Computed values

Crystal & Symmetry & System & Method & Remark & Result \\
\hline
GaN & - & Ag diffusing interstitially, path: the lowest for long-range travel within one plane, charge +1 & PBEsol & a rival form or path lies close; not checked against measurements & activation volume for migration (positive when the barrier increases with pressure) 0.2 Å3; rate of change of the diffusion barrier with equibiaxial tensile strain in the (001) plane -50 meV/%; (∂E$_m$/∂ε)_min over orientations, uniaxial stress along [100], tension positive -22 meV/%; largest (most positive) strain coefficient of the migration energy among orientations, under uniaxial tension along [100] -6 meV/% \\
zinc-blende GaAs & F-43m & P migration by the vacancy mechanism, path: the lowest for long-range travel, on As's site, paired with a vacancy of As, charge +1 & HSE06 & a rival form or path lies close; the same calculation in r2SCAN missed its lab check & activation volume for migration (positive when the barrier increases with pressure) 9.5 Å3; lowest slope of migration energy vs. tensile biaxial strain in the (001) plane among hop orientations -165 meV/%; maximum ∂E$_m$/∂ε$_{biax}$ over orientations, (001) plane, tensile strain positive 149 meV/%; (∂E$_m$/∂ε)_min over orientations, uniaxial stress along [110], tension positive -98 meV/%; largest (most positive) strain coefficient of the migration energy among orientations, under uniaxial tension along [110] 110 meV/% \\
orthorhombic HfO$_2$ & Pca2$_1$, orthorhombic & Ag diffusing interstitially, path: the lowest for long-range travel along one line, charge +1 & PBEsol & a rival form or path lies close; not checked against measurements & activation volume for migration (positive when the barrier increases with pressure) 2.1 Å3; rate of change of the diffusion barrier with equibiaxial tensile strain in the (001) plane -95 meV/%; strain coefficient of the migration energy under uniaxial tension along [100] -91 meV/% \\
low quartz (O$_2$Si) & - & S diffusing interstitially, path: the lowest for long-range travel along one line, charge 0 & r2SCAN & a rival form or path lies close; not checked against measurements & activation volume for migration (positive when the barrier increases with pressure) -6.6 Å3; rate of change of the diffusion barrier with equibiaxial tensile strain in the (001) plane -1 meV/%; (∂E$_m$/∂ε)_min over orientations, uniaxial stress along [100], tension positive -15 meV/%; largest (most positive) strain coefficient of the migration energy among orientations, under uniaxial tension along [100] 29 meV/% \\
C-type O$_3$Y$_2$ & - & diffusion of the $\mathrm{N_{O}}$-$\mathrm{V_{O}}$ complex, path: the lowest for long-range travel, charge +1 & r2SCAN & a rival form or path lies close; not checked against measurements & activation volume for migration (positive when the barrier increases with pressure) 4.6 Å3; lowest slope of migration energy vs. tensile biaxial strain in the (001) plane among hop orientations -138 meV/%; maximum ∂E$_m$/∂ε$_{biax}$ over orientations, (001) plane, tensile strain positive 8 meV/%; (∂E$_m$/∂ε)_min over orientations, uniaxial stress along [110], tension positive -85 meV/%; largest (most positive) strain coefficient of the migration energy among orientations, under uniaxial tension along [110] 12 meV/% \\
monoclinic O$_2$Zr & P2$_1$/c, monoclinic & Ga diffusing interstitially, path: the lowest for long-range travel within one plane, charge +3 & r2SCAN & a rival form or path lies close; not checked against measurements & activation volume for migration (positive when the barrier increases with pressure) 3.5 Å3; rate of change of the diffusion barrier with equibiaxial tensile strain in the (001) plane -98 meV/%; strain coefficient of the migration energy under uniaxial tension along [100] 50 meV/% \\
Ir & - & diffusion of the $\mathrm{Mo_{Ir}}$-$\mathrm{V_{Ir}}$ complex, path: the lowest for long-range travel & RPBE & a rival form or path lies close; the same calculation in PBEsol missed its lab check & activation volume for migration (positive when the barrier increases with pressure) 3.2 Å3; lowest slope of migration energy vs. tensile biaxial strain in the (111) plane among hop orientations -100 meV/%; maximum ∂E$_m$/∂ε$_{biax}$ over orientations, (111) plane, tensile strain positive -100 meV/%; (∂E$_m$/∂ε)_min over orientations, uniaxial stress along [100], tension positive -148 meV/%; largest (most positive) strain coefficient of the migration energy among orientations, under uniaxial tension along [100] 29 meV/% \\
Ge & - & Cr diffusing interstitially, path: the lowest for long-range travel, charge +1 & PBEsol & the same calculation in r2SCAN missed its lab check & activation volume for migration (positive when the barrier increases with pressure) 6.3 Å3; rate of change of the diffusion barrier with equibiaxial tensile strain in the (001) plane -31 meV/%; (∂E$_m$/∂ε)_min over orientations, uniaxial stress along [110], tension positive -17 meV/%; largest (most positive) strain coefficient of the migration energy among orientations, under uniaxial tension along [110] -12 meV/% \\
InP & - & Si diffusing interstitially, path: the lowest for long-range travel, charge +2 & PBEsol & a rival form or path lies close; the same calculation in r2SCAN missed its lab check & activation volume for migration (positive when the barrier increases with pressure) 6.4 Å3; lowest slope of migration energy vs. tensile biaxial strain in the (001) plane among hop orientations -67 meV/%; maximum ∂E$_m$/∂ε$_{biax}$ over orientations, (001) plane, tensile strain positive 21 meV/%; (∂E$_m$/∂ε)_min over orientations, uniaxial stress along [110], tension positive -70 meV/%; largest (most positive) strain coefficient of the migration energy among orientations, under uniaxial tension along [110] 69 meV/% \\
Si & - & W diffusing interstitially, path: the lowest for long-range travel, charge 0 & r2SCAN & a change of spin could lower the barrier; this method missed its lab check & activation volume for migration (positive when the barrier increases with pressure) 16.2 Å3; lowest slope of migration energy vs. tensile biaxial strain in the (001) plane among hop orientations -137 meV/%; maximum ∂E$_m$/∂ε$_{biax}$ over orientations, (001) plane, tensile strain positive -99 meV/%; (∂E$_m$/∂ε)_min over orientations, uniaxial stress along [110], tension positive -80 meV/%; largest (most positive) strain coefficient of the migration energy among orientations, under uniaxial tension along [110] -12 meV/% \\
Ru & - & F diffusing interstitially, path: the lowest for long-range travel along one line & RPBE & the same calculation in PBEsol missed its lab check & activation volume for migration (positive when the barrier increases with pressure) 0.0 Å3; rate of change of the diffusion barrier with equibiaxial tensile strain in the (001) plane -246 meV/%; strain coefficient of the migration energy under uniaxial tension along [100] -92 meV/% \\
hexagonal La$_2$O$_3$ & P$\bar{3}$m1, trigonal & H diffusing interstitially, path: the lowest for long-range travel within one plane, charge +1 & r2SCAN & a rival form or path lies close; not checked against measurements & activation volume for migration (positive when the barrier increases with pressure) -0.8 Å3; rate of change of the diffusion barrier with equibiaxial tensile strain in the (001) plane 127 meV/%; (∂E$_m$/∂ε)_min over orientations, uniaxial stress along [100], tension positive 15 meV/%; largest (most positive) strain coefficient of the migration energy among orientations, under uniaxial tension along [100] 43 meV/% \\
wurtzite AlN & P63mc & Fe migration by the vacancy mechanism, path: the lowest for long-range travel within one plane, on Al's site, paired with a vacancy of Al, charge -3 & PBEsol & a rival form or path lies close; not checked against measurements & activation volume for migration (positive when the barrier increases with pressure) -3.2 Å3 \\
zinc-blende SZn & - & P diffusing interstitially, path: the lowest for long-range travel, charge -1 & r2SCAN & a rival form or path lies close; not checked against measurements & activation volume for migration (positive when the barrier increases with pressure) 0.5 Å3; lowest slope of migration energy vs. tensile biaxial strain in the (001) plane among hop orientations -46 meV/%; maximum ∂E$_m$/∂ε$_{biax}$ over orientations, (001) plane, tensile strain positive 63 meV/%; (∂E$_m$/∂ε)_min over orientations, uniaxial stress along [110], tension positive -35 meV/%; largest (most positive) strain coefficient of the migration energy among orientations, under uniaxial tension along [110] 71 meV/% \\
OZn & - & Li diffusing interstitially, path: the lowest for long-range travel along one line, charge +1 & HSE06 & a rival form or path lies close; not checked against measurements & activation volume for migration (positive when the barrier increases with pressure) 0.9 Å3; rate of change of the diffusion barrier with equibiaxial tensile strain in the (001) plane -54 meV/%; strain coefficient of the migration energy under uniaxial tension along [100] -15 meV/% \\
Rh & - & diffusion of the $\mathrm{Sn_{Rh}}$-$\mathrm{V_{Rh}}$ complex, path: the lowest for long-range travel & RPBE & the same calculation in PBEsol missed its lab check & activation volume for migration (positive when the barrier increases with pressure) 3.2 Å3; lowest slope of migration energy vs. tensile biaxial strain in the (111) plane among hop orientations -86 meV/%; maximum ∂E$_m$/∂ε$_{biax}$ over orientations, (111) plane, tensile strain positive -56 meV/%; (∂E$_m$/∂ε)_min over orientations, uniaxial stress along [100], tension positive -124 meV/%; largest (most positive) strain coefficient of the migration energy among orientations, under uniaxial tension along [100] 47 meV/% \\
diamond (C) & - & W diffusing interstitially, path: the lowest for long-range travel, charge 0 & r2SCAN & a rival form or path lies close; this method missed its lab check & activation volume for migration (positive when the barrier increases with pressure) 3.1 Å3; lowest slope of migration energy vs. tensile biaxial strain in the (001) plane among hop orientations -286 meV/%; maximum ∂E$_m$/∂ε$_{biax}$ over orientations, (001) plane, tensile strain positive 61 meV/%; (∂E$_m$/∂ε)_min over orientations, uniaxial stress along [110], tension positive -261 meV/%; largest (most positive) strain coefficient of the migration energy among orientations, under uniaxial tension along [110] 322 meV/% \\
monoclinic ordered Hf$_{0.5}$Zr$_{0.5}$O$_2$ & Pc, monoclinic & Ar diffusing interstitially, an ordered alloy, path: the lowest for long-range travel along one line, charge 0 & r2SCAN & depends on the cell's size; a rival form or path lies close; not checked against measurements & activation volume for migration (positive when the barrier increases with pressure) -0.1 Å3; rate of change of the diffusion barrier with equibiaxial tensile strain in the (001) plane 111 meV/%; strain coefficient of the migration energy under uniaxial tension along [100] 65 meV/% \\
Cu & Fm-3m & Au migration by the vacancy mechanism, path: the lowest for long-range travel, on Cu's site, paired with a vacancy of Cu & PBEsol & a rival form or path lies close; this method missed its lab check & activation volume for migration (positive when the barrier increases with pressure) 0.9 Å3; lowest slope of migration energy vs. tensile biaxial strain in the (111) plane among hop orientations -35 meV/%; maximum ∂E$_m$/∂ε$_{biax}$ over orientations, (111) plane, tensile strain positive 12 meV/%; (∂E$_m$/∂ε)_min over orientations, uniaxial stress along [100], tension positive -66 meV/%; largest (most positive) strain coefficient of the migration energy among orientations, under uniaxial tension along [100] 30 meV/% \\
B31 NiSi & - & diffusion of the $\mathrm{Al_{Ni}}$-$\mathrm{V_{Ni}}$ complex, path: the lowest for long-range travel along one line & RPBE & a rival form or path lies close; not checked against measurements & activation volume for migration (positive when the barrier increases with pressure) 7.2 Å3; rate of change of the diffusion barrier with equibiaxial tensile strain in the (001) plane -136 meV/%; strain coefficient of the migration energy under uniaxial tension along [100] -83 meV/% \\
4H-SiC & P63mc & Se migration by the vacancy mechanism, path: the lowest for long-range travel within one plane, on Si's site, paired with a vacancy of Si, charge +1 & r2SCAN & a rival form or path lies close; not checked against measurements & activation volume for migration (positive when the barrier increases with pressure) 10.1 Å3 \\
α-Al2O3 & R-3c & Cl migration by the vacancy mechanism, path: the lowest for long-range travel, on O's site, paired with a vacancy of O, charge +3 & PBEsol & a rival form or path lies close; the pair may not be bound; not checked against measurements & activation volume for migration (positive when the barrier increases with pressure) 4.4 Å3; rate of change of the diffusion barrier with equibiaxial tensile strain in the (001) plane -277 meV/%; (∂E$_m$/∂ε)_min over orientations, uniaxial stress along [100], tension positive -106 meV/%; largest (most positive) strain coefficient of the migration energy among orientations, under uniaxial tension along [100] -88 meV/% \\
Al & Fm-3m & Ta migration by the vacancy mechanism, path: the lowest for long-range travel, on Al's site, paired with a vacancy of Al & PBEsol & this method missed its lab check & activation volume for migration (positive when the barrier increases with pressure) 0.9 Å3; lowest slope of migration energy vs. tensile biaxial strain in the (111) plane among hop orientations -22 meV/%; maximum ∂E$_m$/∂ε$_{biax}$ over orientations, (111) plane, tensile strain positive 11 meV/%; (∂E$_m$/∂ε)_min over orientations, uniaxial stress along [100], tension positive -88 meV/%; largest (most positive) strain coefficient of the migration energy among orientations, under uniaxial tension along [100] 42 meV/% \\
β-Ga$_2$O$_3$ & C2/m, monoclinic & Ti diffusing interstitially, path: the lowest for long-range travel along one line, charge +4 & r2SCAN & a rival form or path lies close; not checked against measurements & activation volume for migration (positive when the barrier increases with pressure) 2.3 Å3; rate of change of the diffusion barrier with equibiaxial tensile strain in the (001) plane -220 meV/%; strain coefficient of the migration energy under uniaxial tension along [100] 54 meV/% \\
rutile GeO$_2$ & - & Ga diffusing interstitially, path: the lowest for long-range travel along one line, charge +3 & PBEsol & a rival form or path lies close; not checked against measurements & activation volume for migration (positive when the barrier increases with pressure) -0.2 Å3; rate of change of the diffusion barrier with equibiaxial tensile strain in the (001) plane -71 meV/%; strain coefficient of the migration energy under uniaxial tension along [100] -18 meV/% \\
rutile O$_2$Sn & P4$_2$/mnm, tetragonal & diffusion of the $\mathrm{Cl_{O}}$-$\mathrm{V_{O}}$ complex, path: the lowest for long-range travel, charge +3 & PBEsol & a rival form or path lies close; not checked against measurements & activation volume for migration (positive when the barrier increases with pressure) 0.5 Å3; rate of change of the diffusion barrier with equibiaxial tensile strain in the (001) plane 33 meV/%; (∂E$_m$/∂ε)_min over orientations, uniaxial stress along [100], tension positive -6 meV/%; largest (most positive) strain coefficient of the migration energy among orientations, under uniaxial tension along [100] 19 meV/% \\
rock-salt CTi & Fm$\bar{3}$m, cubic & N diffusing interstitially, path: the lowest for long-range travel & PBEsol & a rival form or path lies close; not checked against measurements & activation volume for migration (positive when the barrier increases with pressure) 1.7 Å3; lowest slope of migration energy vs. tensile biaxial strain in the (001) plane among hop orientations -48 meV/%; maximum ∂E$_m$/∂ε$_{biax}$ over orientations, (001) plane, tensile strain positive -37 meV/%; (∂E$_m$/∂ε)_min over orientations, uniaxial stress along [100], tension positive -24 meV/%; largest (most positive) strain coefficient of the migration energy among orientations, under uniaxial tension along [100] -15 meV/% \\
Ta & Im-3m & Cu migration by the vacancy mechanism, path: the lowest for long-range travel, on Ta's site, paired with a vacancy of Ta & PBEsol & this method missed its lab check & activation volume for migration (positive when the barrier increases with pressure) 2.3 Å3; rate of change of the diffusion barrier with equibiaxial tensile strain in the (110) plane -28 meV/%; strain coefficient of the migration energy under uniaxial tension along [100] -8 meV/% \\
cubic NZr & - & diffusion of the $\mathrm{Ta_{Zr}}$-$\mathrm{V_{Zr}}$ complex, path: the lowest for long-range travel & r2SCAN & a rival form or path lies close; not checked against measurements & activation volume for migration (positive when the barrier increases with pressure) 9.2 Å3; lowest slope of migration energy vs. tensile biaxial strain in the (001) plane among hop orientations -366 meV/%; maximum ∂E$_m$/∂ε$_{biax}$ over orientations, (001) plane, tensile strain positive -174 meV/%; (∂E$_m$/∂ε)_min over orientations, uniaxial stress along [100], tension positive -151 meV/%; largest (most positive) strain coefficient of the migration energy among orientations, under uniaxial tension along [100] 8 meV/% \\
zinc-blende Si$_{0.5}$Ge$_{0.5}$ & - & Au diffusing interstitially, an ordered alloy, path: the lowest for long-range travel, charge -1 & r2SCAN & a rival form or path lies close; not checked against measurements & activation volume for migration (positive when the barrier increases with pressure) 0.6 Å3; rate of change of the diffusion barrier with equibiaxial tensile strain in the (001) plane -4 meV/%; (∂E$_m$/∂ε)_min over orientations, uniaxial stress along [110], tension positive -59 meV/%; largest (most positive) strain coefficient of the migration energy among orientations, under uniaxial tension along [110] 56 meV/% \\
α-Ti & P63/mmc & F migration by the interstitial mechanism, path: the lowest for long-range travel & r2SCAN & the same calculation in PBEsol missed its lab check & activation volume for migration (positive when the barrier increases with pressure) 6.2 Å3; rate of change of the diffusion barrier with equibiaxial tensile strain in the (001) plane -58 meV/%; (∂E$_m$/∂ε)_min over orientations, uniaxial stress along [100], tension positive -26 meV/%; largest (most positive) strain coefficient of the migration energy among orientations, under uniaxial tension along [100] -15 meV/% \\
W & - & C diffusing interstitially, path: the lowest for long-range travel & r2SCAN & the same calculation in PBEsol missed its lab check & activation volume for migration (positive when the barrier increases with pressure) 1.3 Å3; lowest slope of migration energy vs. tensile biaxial strain in the (110) plane among hop orientations -78 meV/%; maximum ∂E$_m$/∂ε$_{biax}$ over orientations, (110) plane, tensile strain positive 65 meV/%; (∂E$_m$/∂ε)_min over orientations, uniaxial stress along [100], tension positive -79 meV/%; largest (most positive) strain coefficient of the migration energy among orientations, under uniaxial tension along [100] 121 meV/% \\